HSE gives ordered Sc0.5Ga0.5N (space group R-3m) ((0001) biaxial strain, ε = +1%) a calculated Eg^dir of 4.138 eV.

GGA-PBEsol predicts that niobium molybdenum nitride (Nb5MoN6) (space group P-6m2) ((0001) biaxial strain, ε = +0.8%) has an average volume per atom of 10.7 Å^3/atom.

DFT-LDA gives potassium scandium zirconium oxide (KScZr2O6) (space group I-42m) (at p = 4.5 GPa) an a of 5.425 angstrom, a lattice parameter c of 8.193 angstrom, a theoretical density of 4.993 g cm⁻³, an average nearest-neighbor distance of 2.123 angstrom and an average distance from the Sc site to its 4 nearest neighbors of 2.090 angstrom.

GGA-PBE gives Ti4C3N (space group R-3m) ((0001) biaxial strain, ε = +0.75%) a mean density of states in a window of roughly ±0.2 eV centred on EF of 0.203 states/eV per atom, an E_strained − E_unstrained of 1.927 meV/atom and a mean biaxial stress (tension positive) of 4.306 GPa.

GGA-PBE predicts that InGa2AlO6 (space group Cm) (at 9 GPa) has an a of 11.04 angstrom, a lattice constant b of 3.031 angstrom, a lattice parameter c of 6.488 angstrom, a theoretical density of 6.000 g cm⁻³, an average nearest-neighbor distance of 1.901 angstrom and a shortest O–X distance (X in the first shell) of 1.804 angstrom.

revTPSS predicts that HfZrS4 (space group R-3m) (at 6 GPa) has a calculated band-gap energy of 0.00 eV.

PET-OMat-S (machine-learned potential) predicts that sodium aluminum silicide (NaAlSi) (space group P4/nmm) ((110) biaxial strain, ε = -0.5%) has a lowest Γ-point phonon frequency excluding acoustic modes (imaginary reported as negative) of 114.7 cm^-1.

RPBE gives RuCo (space group R-3m) (+5.4% shear strain between [11-20] and [1-100]) (remark: not the ground state) a mean density of states in a window of roughly ±0.2 eV centred on EF of 1.494 states/eV per atom, a ⟨vF⟩ of 3.751 10⁵ m/s, a spin polarization near the Fermi level of -18.94 %, a maximum atom-resolved spin moment of 1.404 μ_B, an E_strained − E_unstrained of 16.41 meV/atom and a shearing stress of 7.645 GPa.